DFT results

compound & space group & method & remark & formation energy per atom [eV/atom] \\
\hline
Ta2V2GeSi7 & Imm2 & r2SCAN+rVV10 & doubtful: it includes the strain energy of another functional's geometry & -0.32 \\